First-principles data

We ran r²SCAN+rVV10 on TiVS₃Se in Cm, monoclinic and found that its mean distance from the V site to its 6 nearest neighbours is 2.403 Å. We ran r²SCAN on Ca₃SnSe₄ in P4/mmm, tetragonal and found that its computed smallest direct gap is 0.563 eV. We ran MACE-MPA-0 (machine-learned potential) on RhNiCuAl₃ in P4mm, tetragonal and found that its bulk modulus is 162 GPa. When SrCaZnTe₃ in Cmcm, orthorhombic is calculated with PBEsol, the hole mass (harmonic mean over directions) is 0.340 m_e and the highest zone-centre vibration of the computed cell is 202.3 cm⁻¹. We ran PET-OMAD-S+D3(BJ) (machine-learned potential) on AuCNS in Pnnm and found that its highest zone-centre vibration of the computed cell is 2174 cm⁻¹. When InAl2P2As in Imm2 is calculated with r²SCAN, the mean electron effective mass is 0.33 m_e. When RbNaPtC₂ in P3m1, trigonal is calculated with r²SCAN, the mean electron effective mass is 0.23 m_e. We ran HSE06 on CaAg₂Sn in Fm3̄m, cubic and found that its lowest optical phonon at the zone centre (negative if imaginary) is 76.84 cm⁻¹. We ran optB88-vdW on ordered Ge₀.₅Si₅.₅C in R3m, rhombohedral and found that its density of states within about 0.4 eV of the Fermi level is 0.089 states/eV per atom. We ran r²SCAN+D4 on O in Cmcm (at 6 GPa) and found that its volume is 9.6 Å³/atom. When ordered BeTe₀.₇₅Se₀.₂₅ in Amm2, orthorhombic ((010) in-plane biaxial strain of +2%) is calculated with AM05 (remark: without LO-TO splitting), the highest zone-center phonon frequency is 512 cm-1. We ran r²SCAN on Ba3Sc4O9 in R-3 (remark: doubtful: the cell's symmetry or starting geometry may have kept it from a lower structure) and found that its lowest optical phonon at the zone centre (negative if imaginary) is -56.16 cm⁻¹ and its mean electronic relative permittivity is 4.330. When Ba2LaRuO6 in R-3 (-0.75% biaxial strain in the (0001) plane) is calculated with evGW0@r²SCAN (remark: not the ground state), the computed band gap is 2.10 eV. We ran MACE-MPA-0 (machine-learned potential) on V4Fe3Co3Al2 in I4/mmm and found that its bulk modulus is 172 GPa. We ran r²SCAN on Y₃Ir₂Cu in P4/mmm, tetragonal (remark: doubtful) and found that its density of states within about 0.2 eV of the Fermi level is 0.496 states/eV per atom. We ran r²SCAN on LiY₂RuO₆ in P2₁/c, monoclinic (remark: not the ground state; doubtful: differences from other cells or methods may come from unequal k-meshes, smearings or other settings) and found that its largest spin moment on one atom is 1.760 μB.